Computed values

r²SCAN+U+rVV10 gives Fr$_3$CoO$_3$ (No. 11) a d$_{NN}$(Co–O) of 1.76 Å and a d$_{NN}$(Fr–O) of 2.97 Å.
r2SCAN meta-GGA gives YCo$_2$AsN (No. 63) a d$_{NN}$(Co–N) of 1.84 Å, a d$_{NN}$(Co–As) of 2.33 Å and a d$_{NN}$(Y–N) of 2.49 Å.